With DFT-r2SCAN, we obtain for interstitial H next to interstitial N in monoclinic HfO2 in P21/c (charge 0, C1 symmetry, atom: the defect's N, with 1 H, 1 O and 3 Hf as neighbours) a single-atom spring constant k_max along the stiffest direction with all other atoms clamped of 51.1 eV/Å², an on-site force constant along the intermediate principal axis (all other atoms fixed) of 24.4 eV/Å² and an on-site IFC (softest axis, other atoms fixed) of 14.9 eV/Å².

With DFT-r2SCAN, we obtain for the F–B complex (F_N–B_Ga) in GaN (gallium nitride) (charge 0, C3v symmetry, atom: the defect's F, with 1 B, 3 N and 3 Ga as neighbours) a single-atom spring constant k_max along the stiffest direction with all other atoms clamped of 23.5 eV/Å², an on-site force constant along the intermediate principal axis (all other atoms fixed) of 4.82 eV/Å² and an on-site IFC (softest axis, other atoms fixed) of 4.67 eV/Å².